Simulation summary

hexagonal MgCo₆Ge₆ (P6/mmm, hexagonal), (101̄0) in-plane biaxial strain of +1%, no out-of-plane cell relaxation by PBE -> density of states within about 0.4 eV of the Fermi level 0.633 states/eV per atom, energy relative to the unstrained cell 3.359 meV/atom, mean in-plane stress, positive in tension 3.847 GPa
monoclinic NbTa₃O₈ (Cm, monoclinic) by r2SCAN -> density of states within about 0.4 eV of the Fermi level 0.283 states/eV per atom
W3ReS4Se4 (P3m1) by r2SCAN+D3(BJ) -> density of states within about 0.4 eV of the Fermi level 0.240 states/eV per atom
V4C3Si (P63/mmc), on the lattice of Nb4C3Si by PBEsol -> density of states within about 0.4 eV of the Fermi level 0.833 states/eV per atom
monoclinic W₃MoSe₃Te₅ (Pm, monoclinic) by r2SCAN -> density of states within about 0.4 eV of the Fermi level 0.222 states/eV per atom
monoclinic In₃Cu₅O₄ (C2/m, monoclinic) by PBE+D3(BJ) (remark: doubtful: the average over energy may be far from the value at the Fermi level itself, and can even change the other way) -> density of states within about 0.4 eV of the Fermi level 0.177 states/eV per atom
orthorhombic FePt₂Cu (Pmmm, orthorhombic), uniaxial strain ∥ [010]: +2%, transverse dimensions constant by PBE -> density of states within about 0.4 eV of the Fermi level 0.683 states/eV per atom, largest spin moment on one atom 3.201 μB
tetragonal MnFePtNi (P4mm, tetragonal) by PBE -> density of states within about 0.4 eV of the Fermi level 0.776 states/eV per atom, largest spin moment on one atom 3.486 μB
monoclinic CrWMoO₉ (P2/m, monoclinic) by PBE -> density of states within about 0.4 eV of the Fermi level 0.273 states/eV per atom
monoclinic HfWO₄ (Pc, monoclinic), [001], [010] shear strain component = +1.2% by PBE -> density of states within about 0.4 eV of the Fermi level 0.336 states/eV per atom
tetragonal RuCoPd₂Si₈ (P4mm, tetragonal), (001) biaxial strain, ε = +3% by WC -> density of states within about 0.4 eV of the Fermi level 0.299 states/eV per atom
hexagonal Ta₄Ti₂C₃N₃ (P6̄2m, hexagonal) by PBE -> density of states within about 0.4 eV of the Fermi level 0.687 states/eV per atom
CrN (I4/mmm) by TPSS (remark: doubtful) -> density of states within about 0.4 eV of the Fermi level 0.264 states/eV per atom
orthorhombic RuCoNi₂Si₈ (Cmmm, orthorhombic), (001) biaxial strain, ε = +0.75% by LDA (VWN) -> density of states within about 0.4 eV of the Fermi level 0.285 states/eV per atom
trigonal Ti₂Pt₃Se₁₀ (P3̄m1, trigonal) by optB88-vdW -> density of states within about 0.4 eV of the Fermi level 0.297 states/eV per atom
VHfTaC3 (P-3m1), P-3m1 order with 17% unlike pairs by PBE -> density of states within about 0.4 eV of the Fermi level 0.366 states/eV per atom, energy relative to the P-3m1 order with 33% unlike pairs 13.63 meV/atom